PBEsol predicts that hexagonal Hf2TiB6 (space group P6/mmm) has a D(E) averaged from about 0.2 eV below to about 0.2 eV above EF of 0.099 states/eV per atom, a G_VRH of 257.3 GPa, an isotropic Young's modulus in the Voigt–Reuss–Hill (VRH) scheme of 582.6 GPa, a stiffness matrix element C11 of 636.5 GPa, a stiffness matrix element C12 of 66.49 GPa and a stiffness matrix element C13 of 127.4 GPa.

rVV10 predicts that trigonal ZrHfS2Te2 (space group P3m1) has a D(E) averaged from about 0.2 eV below to about 0.2 eV above EF of 0.217 states/eV per atom, a G_VRH of 15.39 GPa, an isotropic Young's modulus in the Voigt–Reuss–Hill (VRH) scheme of 39.71 GPa, a stiffness matrix element C11 of 88.28 GPa, a stiffness matrix element C12 of 21.99 GPa and a stiffness matrix element C13 of 14.33 GPa.

r²SCAN+SOC gives tetragonal Sc2Te (space group I4/mmm) (+1.5% biaxial strain in the (001) plane) a D(E) averaged from about 0.2 eV below to about 0.2 eV above EF of 0.971 states/eV per atom, a strain energy of 3.911 meV/atom and a mean in-plane normal stress in the tension-positive convention of 1.835 GPa.

rVV10 gives orthorhombic Sn4Ga2Co2SrBa (space group Amm2) a D(E) averaged from about 0.2 eV below to about 0.2 eV above EF of 0.680 states/eV per atom.

r²SCAN+rVV10 predicts that trigonal Ga2CrO4 (space group P-3m1) has a D(E) averaged from about 0.2 eV below to about 0.2 eV above EF of 0.315 states/eV per atom, an electron spin polarization in an energy window around EF of 75.66 % and a largest local magnetic moment (spin contribution) of 3.013 μB.

MS-B86bl predicts that tetragonal Ni2RuFeY4 (space group I4/mmm) (-1.5% biaxial strain in the (110) plane) has a D(E) averaged from about 0.2 eV below to about 0.2 eV above EF of 0.394 states/eV per atom.

LDA gives trigonal Al2Ga2N3P (space group P3m1) (on the lattice of In2Al2N3P) a D(E) averaged from about 0.2 eV below to about 0.2 eV above EF of 0.111 states/eV per atom.

SCAN+rVV10 predicts that Ta2AlC MAX phase (space group P63/mmc) (-1.2% biaxial strain in the (10-10) plane) has a D(E) averaged from about 0.2 eV below to about 0.2 eV above EF of 0.311 states/eV per atom, a strain energy of 5.216 meV/atom and a mean in-plane normal stress in the tension-positive convention of -4.881 GPa.

N12 gives trigonal NbZr2HfN4 (space group P3m1) a D(E) averaged from about 0.2 eV below to about 0.2 eV above EF of 0.363 states/eV per atom.

r²SCAN+SOC gives MgRuAs (space group P4/nmm) a D(E) averaged from about 0.2 eV below to about 0.2 eV above EF of 0.548 states/eV per atom.

HSE06 gives hexagonal Hf4AsSnN2 (space group P-6m2) a D(E) averaged from about 0.2 eV below to about 0.2 eV above EF of 0.234 states/eV per atom.

r²SCAN+SOC gives tetragonal ZnRuNbHf (space group I4/mmm) (+1.12% shear strain between [001] and [110]) a D(E) averaged from about 0.2 eV below to about 0.2 eV above EF of 0.693 states/eV per atom, a strain energy of 0.386 meV/atom and a shear stress of 0.683 GPa.